With PBEsol, we obtain for randomly distributed Al_Mo substitutional defects in cubic intermetallic Mo3Al (Pm-3n, #223) (3.1 defects per 100 lattice sites, i.e. 4% of the Mo sublattice) a density of states at the Fermi level of 0.45 states/(eV atom).